## zinc-blende AlAs [F-43m], Ca on Al's site
hybrid DFT (HSE06) results
shortest Ca–As separation, defect charge +1: 2.83 Å
distance of the Ca atom from the lattice site, charge +1: 1.03 Å
shortest Ca–As separation, defect charge 0: 2.73 Å
distance of the Ca atom from the lattice site, charge 0: 0.62 Å
shortest Ca–As separation, defect charge -1: 2.68 Å
distance of the Ca atom from the lattice site, charge -1: 0.14 Å